TlEuI3 (Cmcm) by r2SCAN+rVV10 -> opposite-spin valence band edge below the VBM 2.51 eV, conduction band edge splitting ΔEc between spin channels 0.28 eV
NiPdGe2 (Pmc2_1) by DFT-r2SCAN -> Bader volume averaged over Ni sites 12.1 Å^3, Bader volume averaged over Pd sites 16.8 Å^3, Bader volume averaged over Ge sites 15.0 Å^3